Calculated properties

| formula | system | functional | remark | Hf 4f7/2 BE (vs. E$_{vac}$ of the adsorbate-free surface, one-point calibration to experiment) [eV] |
|---|---|---|---|---|
| fluorinated m-HfO$_2$(-111) slab with 18.3 F atoms per nm² of surface | surface Hf atom (bonded to 3 O and 4 F, and to P of the adsorbate; 2.1 Å below the adsorbate-free surface's top heavy atom) beside intact adsorbed PH3, surface coverage 0.76 nm⁻² | r2SCAN ΔSCF on r2SCAN+rVV10 geometries | its lab check passed, but had no case like this; the surface is metastable, as it has a lower form; its calibration, in a metal, may not carry over; a bond of the surface opens; less sure for a transition metal in a compound | 24.70 |